Computed values

At the optB88-vdW//rev-vdW-DF2 level, an adlayer of atomic Zn on Mo(110) (1.12 nm² cell) (remark: not checked against measurements; lies above a mixture of thinner and denser layers in rev-vdW-DF2) shows a mean adsorption energy (per adsorbate, negative for favorable adsorption) at a surface density of 2.7 nm⁻² of -1.52 eV, a mean adsorption energy (per adsorbate, negative for favorable adsorption) at a surface density of 5.3 nm⁻² of -1.60 eV, a mean adsorption energy (per adsorbate, negative for favorable adsorption) at a surface density of 8.0 nm⁻² of -1.64 eV and a mean adsorption energy (per adsorbate, negative for favorable adsorption) at a surface density of 10.7 nm⁻² of -1.68 eV.
According to r2SCAN+rVV10//rev-vdW-DF2, the CH3 adlayer on the Si-terminated HfSi(210) surface (b < c < a) (periodic surface cell of 1.07 square nanometres) (remark: not checked against measurements) has a mean adsorption energy (per adsorbate, negative for favorable adsorption) at a surface density of 10.3 nm⁻² of -1.53 eV and a mean adsorption energy (per adsorbate, negative for favorable adsorption) at a surface density of 11.2 nm⁻² of -1.47 eV.
According to RPBE//rev-vdW-DF2, an adlayer of NO on Al/Ir-terminated IrAl(110) (1.02 nm² cell) (remark: not checked against measurements; at best metastable in rev-vdW-DF2) has a mean adsorption energy (per adsorbate, negative for favorable adsorption) at a surface density of 13.7 nm⁻² of -0.44 eV.
At the rev-vdW-DF2 level, Ru(10-11) with an adsorbed PhEt layer (0.93 nm² cell, PhEt: ethylbenzene) (remark: not checked against measurements) shows a mean adsorption energy (per adsorbate, negative for favorable adsorption) at a surface density of 1.1 nm⁻² of -2.81 eV, a mean adsorption energy (per adsorbate, negative for favorable adsorption) at a surface density of 2.2 nm⁻² of -2.36 eV and a mean adsorption energy (per adsorbate, negative for favorable adsorption) at a surface density of 3.2 nm⁻² of -1.58 eV.
At the optB88-vdW//rev-vdW-DF2 level, CH3 on Ir(111) (periodic surface cell of 1.03 square nanometres) (remark: the surface itself rearranges; a forced packing, past saturation) shows a mean adsorption energy (per adsorbate, negative for favorable adsorption) at a surface density of 12.6 nm⁻² of -1.23 eV.
According to r2SCAN+rVV10//rev-vdW-DF2, an adlayer of tmeda on Ni-terminated δ-Ni2Si(100) (axes b < a < c) (1.57 nm² cell, tmeda: tetramethylethylenediamine) (remark: not checked against measurements) has a mean adsorption energy (per adsorbate, negative for favorable adsorption) at a surface density of 0.6 nm⁻² of -2.88 eV, a mean adsorption energy (per adsorbate, negative for favorable adsorption) at a surface density of 1.3 nm⁻² of -2.74 eV, a mean adsorption energy (per adsorbate, negative for favorable adsorption) at a surface density of 1.9 nm⁻² of -1.93 eV and a mean adsorption energy (per adsorbate, negative for favorable adsorption) at a surface density of 2.5 nm⁻² of -1.55 eV.
At the RPBE//rev-vdW-DF2 level, CH3 on Cu(111) (periodic surface cell of 0.9 square nanometres) (remark: at best metastable in rev-vdW-DF2; a forced packing, past saturation) shows a mean adsorption energy (per adsorbate, negative for favorable adsorption) at a surface density of 11.1 nm⁻² of -0.41 eV.
According to RPBE//rev-vdW-DF2, an adlayer of CH3 on Mo/N-terminated β-Mo2N(001) (1.08 nm² cell) (remark: not checked against measurements) has a mean adsorption energy (per adsorbate, negative for favorable adsorption) at a surface density of 9.3 nm⁻² of -1.43 eV and a mean adsorption energy (per adsorbate, negative for favorable adsorption) at a surface density of 11.1 nm⁻² of -1.02 eV.